DFT results

PbZrSe3 (P4mm) by SCAN (remark: doubtful) → effective mass of electrons 0.53 m_0